Calculated properties

Within HSE06 on r²SCAN geometries, an O atom (neighbours Zn at 2.01 Å (which has 4 O), In at 2.07 Å (6 O), In at 2.16 Å (4 O); 3.63 Å from the defect) at an O vacancy holding one H (charge 0; as H on metal; the missing O was bonded to 3 In; nearest metals In at 2.3 Å, In at 2.3 Å, In at 3.0 Å, Zn at 3.2 Å and Ga at 3.2 Å) in low-density amorphous InGaZnO$_4$ (4.75 g/cm³) (remark: not checked against measurements; a learned potential made the glass; this form is never the stable one in HSE06) is found to have an isotropic ¹⁷O hyperfine coupling of -72.0 MHz, a principal ¹⁷O hyperfine value (smallest in size) of -55.0 MHz, a principal ¹⁷O hyperfine value (middle in size) of -55.0 MHz and a principal ¹⁷O hyperfine value (largest in size) of -106 MHz.